DFT results

formula, space group, functional, v_t (polycrystal) [km/s], Debye temperature (elastic) [K]
HfZr₃Si₄C₈, Cm, PET-MAD-S 1.6 (machine-learned potential), 3.103, 445.1
NaLi₅MnCl₈, Immm, MACE-MPA-0 (machine-learned potential), 2.727, 334.3
Al₂InGa₃As₂N₄, P1, DFT (PBEsol), 3.490, 472.3
Hg₄SeTeS₂, Pmm2, PET-OMat-S (machine-learned potential), 1.247, 134.4
CoIr, C2/m, MACE-MPA-0 (machine-learned potential), 2.978, 422.2
RbKTc₂O₈, I-4, revPBE, 1.451, 174.3
Ba₄TiSn₃O₁₂, Im-3m, DFT (PBE), 3.716, 505.0
Ga4SbP3, P-43m, PET-MAD-S 1.6 (machine-learned potential), 3.072, 360.7
Mg₂SnGeO₆, R3, rigid-ion Morse (force field), 4.044, 612.5
BaSrLa₂Cu₂B₂O₁₀, P4, SevenNet-l3i5 (machine-learned potential), 2.510, 356.1
YTaMo₃W, R3m, MACE-MPA-0 (machine-learned potential), 2.237, 284.1
AlInGa₂Zn₂O₈, C2/m, DFT (PBEsol), 3.658, 551.4
Y₃GaO₆, R3, DFT (PBEsol), 3.320, 471.6
B₆N₃As₂P, P31m, DFT (PBE), 5.653, 878.0
Cd₄Se₃S, P-43m, PBE+D4, 1.625, 179.4
Al₄Sb₃Bi, Pmm2, DFT (PBEsol), 2.407, 256.9
Sn₄As₃P, Pm-3m, SevenNet-0 (machine-learned potential), 2.089, 239.4
AlGaH₆, Imma, PET-OMAD-S (machine-learned potential), 4.010, 570.6
Al₂ZrO₅, Cmcm, DFT (PBEsol), 4.317, 642.9
Pd₂CoCuIn₈, P422, revPBE, 1.645, 198.8
Al₃P₂As, Cm, PET-MAD-S 1.6+D3(BJ) (machine-learned potential), 3.995, 478.8
Al₃GaN₄, P-43m, PET-OMat-S (machine-learned potential), 5.516, 820.3
In₂ScGaAl₄N₈, Cm, PET-OMAD-S+D3(BJ) (machine-learned potential), 3.913, 569.1
CaZn4Cu, Cmmm, MACE-MPA-0 (machine-learned potential), 2.407, 308.5